First-principles data

ordered ZrBr1.5Cl0.5I2 in P1, no. 1; HSE06+D3; computed band-gap energy 3.20 eV